Calculated properties

Formula, Case, Method, Remark, Result
non-crystalline SiO₂ with free OH at an areal density of 1.4 nm⁻², "etch step (*O)3SiF + H2O(g) → (*O)2SiF(OH) + *OH (H2O breaking the Si-O back bond), at the silicon atom that originally has one 1.58 Å Si-F bond and 1.62, 1.64 and 1.66 Å Si-O bonds, losing the 1.66 Å bond, 1.45 nm² per cell", r2SCAN+rVV10, "not checked against measurements; one patch of a glass that a learned potential made; one site of one small amorphous model; the surface is metastable, as it has a lower form", energy of adsorption before reaction (negative = favourable) -0.77 eV; reaction energy from separated reactants to product -1.76 eV; reaction energy from separated reactants to product at the most favorable site found -1.81 eV
Si₀.₅Ge₀.₅(100)-(2×1) with one H per dimer atom, "etch step (*Ge)(*GeH)(*Si)SiH + HF(g) → (*Ge)(*GeH)(*Si)SiF + H2(g) (HF replacing H), initial bond lengths at one Si site: Si–H 1.49 Å, Si–Si 2.36 Å, Si–Ge 2.40 and 2.45 Å, cell area 1.22 nm²", r2SCAN+rVV10, not checked against measurements; one random arrangement of the alloy, "adsorption energy of the reactant in the initial state, negative when bound -0.24 eV; reaction energy from the separated reactants to the separated products -1.04 eV; reaction energy from the separated reactants to the adsorbed products, before desorption -1.08 eV; product desorption energy 0.04 eV"
"clean Si(001)-2×1, calculated in a cell of four dimers", "reaction GeH4(g) → GeH3* + H* (dissociative adsorption) at the two atoms of one dimer (bare Si and bare Si), 1.18 nm² cell", HSE06-D3(BJ)//r2SCAN+rVV10, not checked against measurements, ΔE_ads before reaction (negative if bound) -0.60 eV; reaction energy relative to the separated reactants -2.42 eV
H-covered Ge(111), "reaction SiH2Cl2(g) + H* → SiHCl2* + H2(g) (exchange with a surface group; the two bonds swap partners) at a surface Ge atom, 1.25 nm² cell", ωB97M-V//r2SCAN+rVV10 with a CCSD(T) cluster correction, not checked against measurements, "ΔE_ads before reaction (negative if bound) -0.27 eV; reaction energy from separated reactants to separated products -0.42 eV; reaction energy from separated reactants to adsorbed products, before desorption -0.46 eV; desorption energy of the gaseous product 0.04 eV"
β-Si3N4(0001) with 6.0 NH2 and 6.0 NH per nm², "etch step (*N)2(*NH)SiF + HF(g) → (*N)2SiF2···*NH2 (HF adding across the Si-N back bond (to *NH); biaxially strained by +4%), 1.62 nm² cell", RPBE//r2SCAN+rVV10, not checked against measurements, energy of adsorption before reaction (negative = favourable) -0.48 eV; reaction energy from separated reactants to product 0.63 eV; reaction energy from separated reactants to product at the most favorable site found 0.47 eV
amorphous HfO₂ film surface carrying 6.7 fluorine atoms per nm², "ligand transfer F* + AlCl2(CH3) → Cl* + AlFCl(CH3), which hands Cl to a top Hf atom (originally bonded to 5 F and 1 O), in-plane supercell area: 1.19 nm2", HSE06-D3(BJ)//r2SCAN+rVV10, "not checked against measurements; one patch of a glass that a learned potential made; the surface is metastable, as it has a lower form", "adsorption energy of the reactant in the initial state, negative when bound -2.30 eV; reaction energy from the separated reactants to the separated products -0.03 eV; reaction energy from the separated reactants to the adsorbed products, before desorption -2.11 eV; product desorption energy 2.08 eV"